amorphous In-Ga-Zn oxide (In:Ga:Zn = 1:2:1), O atom (bonded to 2 In and 2 Ga; 2.82 Å from the defect) at an O vacancy (charge 0; the missing O was bonded to 1 In and 3 Ga; nearest metals Ga at 1.4 Å, In at 2.0 Å, Ga at 2.3 Å, Ga at 2.6 Å and Ga at 3.5 Å) by LAK on r2SCAN geometries (remark: such values missed their lab check; a learned potential made the glass) -> NQCC C_Q for ¹⁷O -3.13 MHz
(001)-oriented monoclinic HfO2 on amorphous SiO2, Hf atom (bonded to 6 O at 2.03 to 2.24 Å and 1 Si at 3.08 Å; 2.1 Å from the defect's centre; 1.0 Å into the monoclinic HfO2 from the interface) at an O vacancy (charge 0; 0.6 Å into the amorphous SiO2 from the interface) in a stack by PBEsol ΔSCF on HSE06 geometries (remark: atoms' shifts narrowly missed their lab check; one small model of the interface; the frozen core made Hf's shifts 21% too large in test molecules) -> shift in the hafnium 4f binding energy from its average in the interior of the monoclinic HfO2 in the structure without the defect 0.30 eV, initial-state Hf 4f binding-energy shift with respect to the mean peak position inside the monoclinic HfO2 without the defect 0.33 eV, core-hole screening contribution to the Hf 4f binding energy shift, referenced to the average over interior sites of defect-free m-HfO2 -0.03 eV
gaseous Mo(OAc)2, name: bis(acetato)molybdenum by G0W0@ωB97X-D3(BJ)//ωB97X-D3(BJ) (remark: not checked against measurements) -> BE of occupied level 19 (levels counted from the highest, degeneracies grouped) 33.4 eV
InGaZnO4 in P2/m, W on In's site next to a vacancy of Zn, Ga and Zn ordered in rows, charge 0, spin 1/2, on the In site with 6 O at a mean 2.19 Å, about C1 symmetry, nucleus: In with 6 O at 2.15 to 2.22 Å, 3.32 Å from the atom with the most spin by PBEsol on HSE06 geometries (remark: sensitive to the k-mesh) -> ¹¹⁵In nuclear quadrupole coupling constant 158 MHz, Voronoi spin population of the atom 0.010 electrons
MgZn3Se4 in #215, Ti(Mg), alloy with an ordered atomic arrangement by DFT-r2SCAN -> d_min(Ti–Se), q = +2 2.44 Å, magnitude of the Ti displacement from its lattice site for defect charge +2 0.01 Å, d_min(Ti–Se), q = +1 2.52 Å, magnitude of the Ti displacement from its lattice site for defect charge +1 0.00 Å, d_min(Ti–Se), q = 0 2.58 Å, magnitude of the Ti displacement from its lattice site for defect charge 0 0.00 Å
a Si dangling bond (backed by three Si) near the interface of SiO2 on Si0.75Ge0.25(001) strained to Si, 0.8 Å into the Si0.75Ge0.25 from interface 2, total charge 0, reaction: Si• + HCl → Si-Cl + H by HISS (remark: one path at one site in one model; not checked against measurements) -> total-energy change from separated reactants to separated products 1.14 eV
B4 ZnO, Mg(Zn)-Ag(Zn) complex, charge +1, spin 1, about C1 symmetry, nucleus: O with 3 Zn at 2.02 to 2.03 Å and 1 Ag at 2.13 Å, 2.13 Å from the atom with the most spin, mean of 2 alike by DFT-HSE06 -> ¹⁷O A-tensor eigenvalue of smallest magnitude 4.38 MHz, principal component of A(¹⁷O) with the second-largest magnitude 7.42 MHz, largest-magnitude principal value of the ¹⁷O hyperfine tensor -90.3 MHz, A_iso^core(¹⁷O) 28.9 MHz
the aqueous conversion of [Ga(C2H8N2)3]³⁺ (octahedral, singlet, ligand bound by 6 amine N) to [Ga(C2H8N2)2(C2H9N2)(OH)]³⁺ (octahedral, singlet, ligand bound by 5 amine N, protonated at amine N), balanced by liquid water; ligand, in any protonation state: ethylenediamine by PBE0-D3(BJ)/SMD//B3LYP-D4 with no outer waters (remark: not checked against measurements) -> standard free energy change ΔG° at 25 °C 22.3 kJ/mol
β-Ga2O3 (010), clean surface, reaction GaCl3* + en(g) → GaCl3(en)* (en = ethylenediamine) at a top Ga atom (originally bonded to 3 O), surface unit cell of 1.37 nm² by r2SCAN+rVV10 (remark: not checked against measurements; a state may be metastable; the surface is metastable, as it has a lower form) -> reaction energy for uptake of the ligand -2.04 eV
gas-phase dissociative ionization e⁻ + CoCp(NMe3) → CoCp⁺ + NMe3 + 2 e⁻ by ωB97M-V//ωB97X-D3(BJ) (remark: not checked against measurements) -> thermodynamic threshold energy at 0 K 8.10 eV
reaction Ru(acac)2(CO)2* + O* → Ru(acac)(CO)2* + CH3C(O)2CHC(CH3)O* on Ru(0001) precovered with 5.0 O per nm², 1.59 nm² cell, acac: acetylacetonate by r2SCAN+rVV10//rev-vdW-DF2 (remark: the same calculation in rev-vdW-DF2 missed its lab check on clean surfaces' barriers; a lower path, on which other bonds change too, may exist; only an estimate, as no saddle converged; the clean surface's cell may differ in width; the clean surface's value is doubtful) -> difference in gas-referenced transition-state energy between the covered and clean surfaces (covered − clean) 1.22 eV
Si(100)-(2×1), with one OH and one H on each dimer, and every OH on the same side of the row, reaction O-H* + O-Sn(NMe2)3* → (O)2Sn(NMe2)2* + HNMe2 (later ligand exchange; following O-H* + Sn(NMe2)4 → O-Sn(NMe2)3* + HNMe2; the grafted Sn is bonded to one O of the surface), 1.18 nm² cell by rev-vdW-DF2//r2SCAN+rVV10 (remark: not checked against measurements; may be largely strain) -> E(separated products) − E(initial state) 0.36 eV, ΔE_rxn to the adsorbed products, prior to product desorption -0.18 eV, desorption energy of the gas-phase product 0.54 eV